First-principles data

Task: estimate the r2SCAN result for distrontium copper trioxide [Immm].
Answer: density of states within about 0.4 eV of the Fermi level 0.126 states/eV per atom

Task: estimate the PBEsol result for a neutral vacant yttrium site (14-fold site) in Y3Si [Pnma] (supercell size: 32 atoms).
Answer: density of states within about 0.4 eV of the Fermi level 1.279 states/eV per atom

Task: estimate the r2SCAN result for substitutional bismuth on the tin site (site 2 of 3) in CaNb6Sn6 [P6/mmm] (1 in every 18 substituted).
Answer: density of states within about 0.4 eV of the Fermi level 0.450 states/eV per atom

Q: What does r2SCAN give for a neutral vacant lanthanum site (site 4 of 5) in MgLa12Al3 [P4/mmm] (supercell size: 32 atoms)?
A: The density of states within about 0.4 eV of the Fermi level is 1.194 states/eV per atom.

Task: estimate the PBEsol result for neutral scandium on the zinc site (site 2 of 3) in Sc3Pd2Zn7 [C2/m] (supercell size: 36 atoms).
Answer: density of states within about 0.4 eV of the Fermi level 0.752 states/eV per atom

Task: estimate the vdW-DF3-opt1 result for ScZr3Rh12 [P4/mmm].
Answer: density of states within about 0.4 eV of the Fermi level 0.929 states/eV per atom

Task: estimate the BEEF-vdW result for substitutional copper on the cobalt site (next to 5 Co, 2 Nb and 6 Ti) in Ti5NbCo6 [C2/m] (1 in every 12 substituted).
Answer: density of states within about 0.4 eV of the Fermi level 0.964 states/eV per atom

Q: What does r2SCAN give for a neutral vacant molybdenum site (site 1 of 3) in WMo5N6 [R32] (supercell size: 48 atoms)?
A: The density of states within about 0.4 eV of the Fermi level is 0.491 states/eV per atom.

Q: What does r2SCAN+D3(BJ)-ATM give for CaCu6Al6 [C2/m]?
A: The density of states within about 0.4 eV of the Fermi level is 0.263 states/eV per atom.

Q: What does HSE12s give for neutral hafnium on the tantalum site (next to 4 Hf, 4 Si and 7 Ta) in HfTa3Si2 [Fmm2] (supercell size: 36 atoms)?
A: The density of states within about 0.4 eV of the Fermi level is 0.447 states/eV per atom.

Q: What does SCAN give for substitutional scandium on the tantalum site (12-fold site) in Ta3B2 [P4/mbm] (1 in every 18 substituted)?
A: The density of states within about 0.4 eV of the Fermi level is 0.326 states/eV per atom.

Task: estimate the r2SCAN result for Co3Ni4Cu [P4mm].
Answer: density of states within about 0.4 eV of the Fermi level 0.918 states/eV per atom, spin polarisation near the Fermi level -68.46 %, shear modulus (Hill average) 95.27 GPa, Young's modulus (Hill average) 247.9 GPa, elastic constant C11 391.3 GPa and elastic constant C12 81.27 GPa